1. Cd2Hg2S3Se (Pm), Te substituting for S (site 1 of 3), 1 in 12: DFT-r2SCAN lattice constant a 6.007 Å, b lattice parameter 4.251 Å, unit-cell parameter c 8.484 Å, mean distance between the dopant and its 4 nearest neighbours 2.786 Å, volume change per atom 2.083 %
2. BaNbRhAs2 (I-4m2), (100) surface, 12.2 Å thick film: MS1 electronic density of states near the Fermi level (within about 0.2 eV) 0.553 states/eV per atom